Crystal	Symmetry	System	Theory	Remark	Surface energy [J/m^2]
Au2 Zr1(100) surface	I4/mmm	5.3 Å film	r2SCAN+SOC	-	1.9
Pd2 Pt3(110) surface	I4/mmm	5.8 Å film	DFT (PBEsol)	-	2.1
Ga1 Ni2 Sb1 Zr2(110) surface	I-42d	8.4 Å film	HSE06 hybrid DFT	doubtful: it includes the strain energy of another functional's geometry	2.0
In2GaP2Sb	I-4m2	(100) surface, 8.4 Å film	r2SCAN meta-GGA	-	0.5